{"formula": "Al₄PSb₃", "sg": "I4̄2m, #121", "xc": "PBEsol", "lowest optical-branch frequency at the BZ center (negative for an imaginary mode) [cm-1]": 70.23}
{"formula": "Ba₆ZrSe₅O₃", "sg": "Fmm2, #42", "xc": "MACE-MPA-0 (machine-learned potential)", "atomic volume [Å3/atom]": 31}